Task: estimate the PBEsol result for Ba_Cs (18-fold site) in Fe2Cs6O5 (Cm) (1 in 12) (remark: doubtful).
Answer: net μ_spin per cell 0.401 Bohr magnetons and maximum local spin moment 2.919 Bohr magnetons

Task: estimate the r2SCAN result for Rh_Zn in LN-type TiZnO3 (1 in 8).
Answer: net μ_spin per cell 1 Bohr magnetons and maximum local spin moment 0.511 Bohr magnetons

Task: estimate the r2SCAN result for V_Ni^× in Mn2NiO4 (Imma) (28-atom cell).
Answer: net μ_spin per cell 0.000 Bohr magnetons and maximum local spin moment 4.190 Bohr magnetons

Q: What does LDA give for Fe substituting for Pt in 1T-PtS2 (P-3m1) (11.1% Fe) (remark: doubtful: the moment doesn't fit the electron count, so bands are partly filled on this k-mesh)?
A: The net μ_spin per cell is 1.44 Bohr magnetons and the maximum local spin moment is 1.116 Bohr magnetons.

Q: What does PBEsol give for Na_Ca in Ca2SiS4 (Fddd) (1 in 8) (remark: doubtful)?
A: The net μ_spin per cell is 0.288 Bohr magnetons and the maximum local spin moment is 0.041 Bohr magnetons.

Task: estimate the HSE06+D3(BJ) result for Hg substituting for Al (next to 1 In and 3 Se) in InGa2AlSe4 (P3m1) (1 in 6) (remark: doubtful).
Answer: net μ_spin per cell 0.500 Bohr magnetons and maximum local spin moment 0.052 Bohr magnetons

Q: What does BEEF-vdW give for Cr_P in Ag3PS4 (Pmn21) (1 in 4)?
A: The net μ_spin per cell is 0.999 Bohr magnetons and the maximum local spin moment is 1.170 Bohr magnetons.

Task: estimate the r2SCAN+rVV10 result for V_F^× (3-fold site) in LaBaF5 (C2/c) (28-atom cell).
Answer: net μ_spin per cell 1 Bohr magnetons and maximum local spin moment 0.089 Bohr magnetons

Q: What does N12 give for Ti_Ga in wurtz-stannite GaCd2AgS4 (1 in 4)?
A: The net μ_spin per cell is 0.928 Bohr magnetons and the maximum local spin moment is 0.740 Bohr magnetons.

Task: estimate the r2SCAN result for S_P (site 2 of 3) in Cu4P3Se4 (P-1) (1 in 12).
Answer: net μ_spin per cell 1 Bohr magnetons and maximum local spin moment 0.389 Bohr magnetons

Q: What does PBEsol give for Ru substituting for Ti in BaTiO3 (Amm2) (1 in 6)?
A: The net μ_spin per cell is 2 Bohr magnetons and the maximum local spin moment is 1.118 Bohr magnetons.

Q: What does r2SCAN+rVV10 give for P_S in KN2O2SF5 (P21/m) (1 in 4)?
A: The net μ_spin per cell is 1 Bohr magnetons and the maximum local spin moment is 0.362 Bohr magnetons.